HISS gives CsPbTlCl6 (P312) (ε_biax = +1% in the (11-20) plane) a theoretical minimum vertical band gap of 3.653 eV. MS0 predicts that Cs2KBr3 (P-3m1) has an enthalpy of formation of -1.98 eV/atom. DFT (PBEsol) predicts that Ti4Fe (I4/m) (under an applied pressure of 6 GPa) (remark: without LO-TO splitting) has a top zone-centre optical mode of 302 cm⁻¹. HSEsol gives AgAl3 (Pmmm) (same cell size and shape as NiAl3) a D(E) averaged from about 0.2 eV below to about 0.2 eV above E_F of 0.252 states/eV per atom and a ⟨v_F⟩ of 13.60 10⁵ m/s. GFN1-xTB (tight binding) gives Pb4CdTeSe4 (I4/m) a volume per atom of 26.9 Å3/atom. HSEsol predicts that ZrPdNiGa (F-43m) (same cell size and shape as ZrPdNiSn) has a total magnetic moment per atom of 0.10 μB/atom. MACE-MPA-0 (machine-learned potential) gives Au5Sn2 (P4/mmm) an elastic modulus C44 of 3.46 GPa, a Poisson's ratio (Voigt–Reuss–Hill average) of 0.479, a longitudinal acoustic velocity (polycrystalline average) of 2.494 km s⁻¹, a speed of sound (shear waves, polycrystal) of 0.502 km s⁻¹ and a Debye temperature Θ_D from the average sound velocity of 61.79 K. DFT (PBEsol) gives K2PtCl6-type potassium hexahydridosilicate an enthalpy of formation of -0.23 eV/atom. hybrid DFT (HSE06) gives CdLaY (Cmcm) a theoretical E_gap of 0.00 eV. PBEsol+SOC predicts that GaAl2P2As (P3m1) (ε_biax = +0.75% in the (0001) plane) has a theoretical E_gap of 1.27 eV. DFT (PBEsol) predicts that GaB3PAs3 (Cm) has a G_Hill of 96.26 GPa, a Hill-averaged Young's modulus of 228.1 GPa, a Poisson's ratio (Voigt–Reuss–Hill average) of 0.185, an empirical-model Hv of 14.54 GPa and a longitudinal acoustic velocity (polycrystalline average) of 7.086 km s⁻¹. r²SCAN+rVV10 predicts that TaPd6Sn (P4/mmm) has a D(E) averaged from about 0.2 eV below to about 0.2 eV above E_F of 0.434 states/eV per atom.